DFT results

compound; symmetry; functional; result
Mg4SSe2Te; R3m; r2SCAN; "mass density 3.181 g/cm^3; mean distance to the closest neighbouring atom 2.557 Å; unit-cell parameter a 4.240 Å; lattice parameter c 41.73 Å; avg. NN distance at the Mg site (4 neighbors) 2.604 Å"
orthorhombic HfAg2Se3; Imm2, no. 44; MS-B86bl; theoretical band-gap energy 1.5 eV